Simulation summary

At the r2SCAN+rVV10 level, the band of the Zn-O stretch of O bonded to Hf and Zn (the higher in wavenumber of 2 such; one mode per cell) at the reacting site after the step Hf-O-H* + ZnEt2 → Hf-O-ZnEt* + C2H6 (earlier: HfCl4 binds at O-H and loses Cl as HCl, then H2O replaces the grafted group's Cl with OH, releasing HCl (three times)) on hydroxylated (101) face of α-cristobalite SiO2 with 4.9 OH nm⁻² present as single silanols (cell area 1.6 nm²) (remark: such values missed their lab check in r2SCAN+rVV10; the product may have lower forms; less sure, as it couples to atoms that were held) shows a harmonic wavenumber of 610 cm-1 and a harmonic wavenumber with D in place of H of 583 cm-1.
According to rev-vdW-DF2, the band of the C-H stretch of CH3 bonded to N (the lower in wavenumber of 2 such; one mode per cell) at the reacting site after the step SiMe3(NMe2) → SiMe3* + NMe2* on bare monoclinic ZrO2(-111) (1.3 nm² cell) (remark: such values missed their lab check in r2SCAN+rVV10; the product may have lower forms) has a harmonic wavenumber of 2691 cm-1.
According to PBEsol at r2SCAN's lattice, a B dopant on a Mg site neighboring a Sc dopant on a Mg site in MgO (space group Fm-3m, cubic) (charge 0, C1 symmetry, local vibrational mode: the highest of 2) (remark: its lab check passed, but had no case like this) has a harmonic wavenumber of 841 cm-1.
According to r2SCAN+rVV10, the band of the Si-Cl stretch of Cl bonded to Si (one mode per cell) at the reacting site after the step SiHCl3(g) → SiHCl2* + Cl* (at the two atoms of one dimer (bare Si and bare Si)) on Cl/Si(001)-(2×1) (fully covered apart from the reacting sites) (cell area 2.4 nm²) (remark: the product may have lower forms) has a harmonic wavenumber of 534 cm-1 and a harmonic wavenumber with D in place of H of 534 cm-1.
According to rev-vdW-DF2, the band of the C-H stretch of CH bonded to two C and Ir (the higher in wavenumber of 2 such; 4 modes per cell) at the reacting site after the step RuCp2 → Ru(C5H5)* + C5H5* on (2×2)-O/Ir(111), 0.25 ML in fcc hollow sites (cell area 1.0 nm²) (remark: such values missed their lab check in r2SCAN+rVV10; the product may have lower forms) has a harmonic wavenumber (intensity-weighted mean) of 3102 cm-1.
At the HSE06 at r2SCAN's lattice level, Sr on Hf's site next to interstitial H in HfO2 (space group Pca21) (charge -3, C1 symmetry, local vibrational mode: the highest of 3) shows a harmonic wavenumber of 1471 cm-1.
At the r2SCAN+rVV10 level, a gain peak (mostly the symmetric C-H stretch of CH3 bonded to O) in the infrared difference spectrum (after less before, reacting groups only, field normal to the surface, 20 cm-1 line width) of the step O-H* + SiPh(OMe)3 → O-SiPh(OMe)2* + MeOH on OH-terminated α-Al2O3(0001) with 15.3 bridging OH nm⁻² (cell area 1.4 nm²) (remark: such values missed their lab check in r2SCAN+rVV10; the product may have lower forms) shows a harmonic wavenumber of 2991 cm-1.
At the r2SCAN+rVV10 level, the band of the rock of CH3 bonded to Ga (the higher in wavenumber of 2 such; one mode per cell) at the reacting site after the step GaMe3 → GaMe2* + Me* on clean Ru(0001) surface (cell area 1.0 nm²) (remark: such values missed their lab check in r2SCAN+rVV10; the product may have lower forms) shows a harmonic wavenumber of 781 cm-1 and a harmonic wavenumber with D in place of H of 599 cm-1.
At the rev-vdW-DF2 level, the band of the symmetric N-H stretch of weakly hydrogen-bonded NH2 bonded to Hf and Si (the higher in wavenumber of 2 such; one mode per cell) at the reacting site after the step N-HfCl2(NH2)* + NH3 → N-HfCl(NH2)2* + HCl (earlier: HfCl4 binds at N-H and loses Cl as HCl, then NH3 replaces the grafted group's Cl with NH2, releasing HCl) on β-Si3N4(0001) with 6.0 NH2 and 6.0 NH per nm² (1.5 nm² cell) (remark: such values missed their lab check in r2SCAN+rVV10; the product may have lower forms) shows a harmonic wavenumber of 3392 cm-1.
At the RPBE at r2SCAN's lattice level, a Cl dopant on a C site neighboring a P dopant on a Si site in 4H-SiC (4H polytype, charge +2, Cs symmetry, local vibrational mode: the highest of 3, mostly of atoms other than the defect's P, in a phonon gap) (remark: its lab check passed, but had no case like this) shows a harmonic wavenumber of 697 cm-1.
According to rev-vdW-DF2, the band of the antisymmetric C-H stretch of CH3 bonded to C (6 modes per cell) at the reacting site after the step SiH3(NiPr2) → SiH3* + NiPr2* on bare Mo(110) (1.1 nm² cell) (remark: such values missed their lab check in r2SCAN+rVV10; the product may have lower forms) has a harmonic wavenumber (intensity-weighted mean) of 3026 cm-1.
At the DFT-PBEsol level, the band of the antisymmetric N-C stretch of CH3 bonded to N (mixed with the rock of CH3 bonded to N; the lower in wavenumber of 2 such; 3 modes per cell) at the reacting site after the step Hf(NMe2)4 → Hf(NMe2)3* + NMe2* on clean GaN(10-10) (cell area 1.0 nm²) (remark: the product may have lower forms) shows a harmonic wavenumber (intensity-weighted mean) of 1028 cm-1.